First-principles data

When monoclinic Fe14O19(OH)4 [C2, No. 5] is calculated with r²SCAN+U+rVV10, the density is 4.65 g/cm³ and the formation energy with respect to competing phases is 52 meV atom⁻¹.
We ran DFT (r2SCAN) on tetragonal zinc gold fluoride ZnAuF3 [P4_2/mmc, No. 131] and found that its density is 6.21 g/cm³, its formation energy with respect to competing phases is 197 meV atom⁻¹ and its atomisation energy per atom is 3.18 eV atom⁻¹.
We ran r²SCAN+rVV10 on triclinic HoCCl6 [P-1, No. 2] and found that its density is 3.39 g/cm³ and its formation energy with respect to competing phases is 17 meV atom⁻¹.
We ran DFT (r2SCAN) on cubic Fe4CN3 [P-43m, No. 215] and found that its density is 5.41 g/cm³, its atomisation energy per atom is 4.95 eV atom⁻¹ and its Fermi-level density of states is 0.309 per eV per atom.
When tetragonal Cr6Pt intermetallic [I4/mmm, No. 139] is calculated with DFT (r2SCAN), the density is 8.86 g/cm³, the formation energy with respect to competing phases is 100 meV atom⁻¹, the atomisation energy per atom is 3.84 eV atom⁻¹ and the Fermi-level density of states is 0.46 per eV per atom.
When cubic Si3As2S3 [Fm-3m, No. 225] is calculated with r²SCAN+rVV10, the density is 2.25 g/cm³, the formation energy with respect to competing phases is 73 meV atom⁻¹ and the atomisation energy per atom is 4.12 eV atom⁻¹.
When orthorhombic tin iridium oxide SnIrO4 [Cmmm, No. 65] is calculated with r²SCAN+rVV10, the density is 9.11 g/cm³, the formation energy with respect to competing phases is 96 meV atom⁻¹, the atomisation energy per atom is 5.12 eV atom⁻¹ and the Fermi-level density of states is 0.14 per eV per atom.
We ran DFT (r2SCAN) on SrSc2TiS6 [P21/c] and found that its density is 3.25 g/cm³, its formation energy with respect to competing phases is 96 meV atom⁻¹ and its atomisation energy per atom is 5.20 eV atom⁻¹.
We ran DFT (r2SCAN) on tetragonal indium ruthenium oxide InRuO4 [I4_1md, No. 109] and found that its density is 6.58 g/cm³, its formation energy with respect to competing phases is 32 meV atom⁻¹ and its atomisation energy per atom is 4.68 eV atom⁻¹.
When Pd5Ag2Si3 [Pm] is calculated with DFT (r2SCAN), the density is 9.30 g/cm³, the formation energy with respect to competing phases is 50 meV atom⁻¹, the atomisation energy per atom is 4.49 eV atom⁻¹ and the Fermi-level density of states is 0.17 per eV per atom.
When 2H-gallium antimonide is calculated with r²SCAN+rVV10, the density is 5.60 g/cm³ and the atomisation energy per atom is 3.11 eV atom⁻¹. Experiment gives GaSb (F-43m) a density of 5.6 g/cm³. Experiment gives GaSb (sphalerite, F-43m) a cohesive energy of 138.4 kcal/mol (heat of atomization from formation and evaporation heats).
When triclinic Ni2Cu7Ge3P10 [P1, No. 1] (NSP calculation) is calculated with r²SCAN+rVV10, the density is 5.28 g/cm³, the atomisation energy per atom is 4.05 eV atom⁻¹ and the Fermi-level density of states is 0.278 per eV per atom.
We ran DFT (r2SCAN) on monoclinic magnesium titanium oxide MgTi7O12 [C2/c, No. 15] and found that its density is 4.32 g/cm³, its formation energy with respect to competing phases is 44 meV atom⁻¹, its atomisation energy per atom is 6.57 eV atom⁻¹ and its Fermi-level density of states is 0.46 per eV per atom.
We ran DFT (r2SCAN) on orthorhombic lanthanum yttrium iridium oxide LaYIrO5 [Pmmn, No. 59] and found that its density is 7.11 g/cm³, its formation energy with respect to competing phases is 122 meV atom⁻¹, its atomisation energy per atom is 6.30 eV atom⁻¹ and its Fermi-level density of states is 0.23 per eV per atom.
We ran DFT (r2SCAN) on BeB2O4 [Pmn21] and found that its density is 3.22 g/cm³, its formation energy with respect to competing phases is 86 meV atom⁻¹ and its atomisation energy per atom is 6.55 eV atom⁻¹.
When orthorhombic strontium ruthenium sulfide SrRu2S5 [Pca2_1, No. 29] is calculated with DFT (r2SCAN), the density is 5.16 g/cm³, the formation energy with respect to competing phases is 94 meV atom⁻¹ and the atomisation energy per atom is 4.69 eV atom⁻¹.
When triclinic Au2SbSe3 [P1, No. 1] is calculated with r²SCAN+rVV10, the density is 8.23 g/cm³, the formation energy with respect to competing phases is 71 meV atom⁻¹, the atomisation energy per atom is 3.18 eV atom⁻¹ and the Fermi-level density of states is 0.05 per eV per atom.
When triclinic lanthanum titanium oxide LaTi3O6 [P-1, No. 2] is calculated with r²SCAN+U, the density is 5.46 g/cm³ and the formation energy with respect to competing phases is 37 meV atom⁻¹.
When hexagonal scandium tungsten nitride Sc2W3N6 [P6_3/mmc, No. 194] is calculated with DFT (r2SCAN), the density is 9.94 g/cm³, the atomisation energy per atom is 6.43 eV atom⁻¹ and the Fermi-level density of states is 0.176 per eV per atom.
When ZrPS4Cl [P-1] is calculated with r²SCAN+rVV10, the density is 2.83 g/cm³, the formation energy with respect to competing phases is 36 meV atom⁻¹ and the atomisation energy per atom is 4.38 eV atom⁻¹.
When Cr2CoGa [P21/m] is calculated with DFT (r2SCAN), the density is 7.68 g/cm³, the formation energy with respect to competing phases is 27 meV atom⁻¹, the atomisation energy per atom is 3.70 eV atom⁻¹ and the Fermi-level density of states is 0.52 per eV per atom.
We ran DFT (r2SCAN) on monoclinic barium gold indium oxide BaAuInO4 [C2/m, No. 12] and found that its density is 6.36 g/cm³ and its atomisation energy per atom is 4.36 eV atom⁻¹.
We ran DFT (r2SCAN) on monoclinic strontium germanide Sr6Ge [P2_1/m, No. 11] and found that its density is 3.02 g/cm³, its atomisation energy per atom is 2.35 eV atom⁻¹ and its Fermi-level density of states is 0.18 per eV per atom.
When Sr3Y2P4 [Pmc21] is calculated with DFT (r2SCAN), the density is 3.85 g/cm³, the formation energy with respect to competing phases is 35 meV atom⁻¹, the atomisation energy per atom is 4.52 eV atom⁻¹ and the Fermi-level density of states is 0.06 per eV per atom.
We ran DFT (r2SCAN) on LaAlO3 [I-4] and found that its density is 5.01 g/cm³ and its atomisation energy per atom is 6.59 eV atom⁻¹. In experiments on LaAlO3 (rhombohedral perovskite, R-3c), the density is 6.51 g/cm³.
We ran r²SCAN+rVV10 on In3SbS4 [R-3m] and found that its density is 5.17 g/cm³, its formation energy with respect to competing phases is 218 meV atom⁻¹, its atomisation energy per atom is 3.33 eV atom⁻¹ and its Fermi-level density of states is 0.03 per eV per atom.
When rhombohedral bismuth scandium oxide BiScO2 [R-3, No. 148] is calculated with r²SCAN+rVV10, the density is 6.75 g/cm³, the formation energy with respect to competing phases is 106 meV atom⁻¹, the atomisation energy per atom is 5.73 eV atom⁻¹ and the Fermi-level density of states is 0.06 per eV per atom.
When orthorhombic hafnium vanadium oxide HfVO3 [Pnma, No. 62] is calculated with r²SCAN+U, the density is 7.93 g/cm³.
We ran DFT (r2SCAN) on HfNb2Fe6Sn3 [Immm] and found that its density is 9.65 g/cm³, its formation energy with respect to competing phases is 78 meV atom⁻¹, its atomisation energy per atom is 4.80 eV atom⁻¹ and its Fermi-level density of states is 0.51 per eV per atom.
When tetragonal lutetium vanadium germanide LuVGe [I4/mmm, No. 139] is calculated with DFT (PBEsol), the density is 9.29 g/cm³ and the Fermi-level density of states is 1.03 per eV per atom.
We ran r²SCAN+U on orthorhombic yttrium cobalt manganese fluoride YCoMnF7 [Imma, No. 74] and found that its density is 4.02 g/cm³ and its formation energy with respect to competing phases is 103 meV atom⁻¹.
When triclinic iron rhenium fluoride FeReF7 [P-1, No. 2] is calculated with r²SCAN+U+rVV10, the density is 5.16 g/cm³ and the formation energy with respect to competing phases is 30 meV atom⁻¹.